First-principles data

Ag₂HgCl₂Br₂ in #5 / MACE-MPA-0 (machine-learned potential) / formation energy per atom -0.58 eV atom⁻¹
MgIr₂In in #123 / r²SCAN / basal-plane ρλ 11.91 10⁻¹⁶ Ω m² / ρλ figure of merit for c-axis transport 11.26 10⁻¹⁶ Ω m²
CsNaOsO4 in I-4 / SCAN+rVV10 / calculated min. direct gap 1.466 eV
CsKGe₂F₆ in #6 / PET-MAD-S 1.6 (machine-learned potential) / formation energy per atom -2.65 eV atom⁻¹